Computed values

[r²SCAN+U] Co2ClF3 [R-3m]: volume = 15.5 Å³ per atom